First-principles data

Within HSE06, K2Cu3P2 (R-3m) is found to have a crystallographic density Dx of 2.91 g/cm3 and an E_hull (compound itself excluded from the hull) of 158 meV per atom. Within r2SCAN+rVV10, trigonal PdCu2Te2I2 (P-3m1, #164) is found to have a net spin moment of 0.00 μB per atom. Within GGA-PBE, C15 ZrZn2 (Fd-3m) is found to have a ΔHf of -0.30 eV per atom. Measurements on ZrZn2 (Fd-3m) find a formation enthalpy of -148 kJ/mol, or -0.512 eV/atom (298 K). rhombohedral mercury(II) hexafluorosilicate (HgSiF6) (R-3, #148) was studied in r2SCAN+rVV10, where its net spin moment equals 0.00 μB per atom. Within G0W0 from r2SCAN, before the exciton, tetragonal rubidium indium bromide (RbInBr4) (I41/a, #88) is found to have a calculated G0W0 band gap without excitonic effects of 5.50 eV. rhombohedral cesium yttrium sulfide (CsYS2) (R3m, #160) was studied in HSE06, where its cell volume per atom equals 29.2 Å³/atom. Within r²SCAN, trigonal nickel(III) phosphate (NiPO4) (P3121, #152) (remark: the magnetic order is undecided) is found to have a net spin moment of 0.50 μB per atom. Within r2SCAN+rVV10, triclinic AgCsSiCl6 (P-1, #2) is found to have a net spin moment of 0.00 μB per atom. MgNiSb (P4/nmm) was studied in GGA-PBEsol, where its net spin moment equals 0.00 μB per atom. Within r2SCAN+rVV10, tetragonal potassium silver barium telluride (KAg2BaTe4) (I4mm, #107) is found to have a modulus of rigidity of 16 GPa and a modulus of elasticity in tension of 42 GPa. Within GGA-PBE, SrFeH8 (Cmcm) (no spin) is found to have a cell volume per atom of 8.6 Å³/atom. hexagonal Pr-Lu-Au compound Pr2Lu3Au4 (P63/mcm, #193) was studied in r²SCAN, where its crystallographic density Dx equals 11.44 g/cm3, its E_hull (compound itself excluded from the hull) equals 121 meV per atom and its density of states at the Fermi level equals 0.77 per eV per atom. Within GGA-PBE, orthorhombic Mn-Be compound MnBe3 (Cmmm, #65) (no spin) is found to have a cell volume per atom of 8.9 Å³/atom. Pb2ZnSi2O7 (P-421m) was studied in r²SCAN, where its net spin moment equals 0.00 μB per atom. Li2ZnO2 (Cm) was studied in HSE06, where its calculated electronic band gap equals 3.81 eV. orthorhombic cerium iridium silicide (Ce2Ir3Si5) (Ibam, #72) was studied in r²SCAN, where its maximum magnetic moment on an individual atom equals 0.65 Bohr magnetons, its Js equals 0.00 T, its abs(P(EF)) equals 0.0 % and its min(E_non-FM) − EFM equals -14 meV per magnetic atom.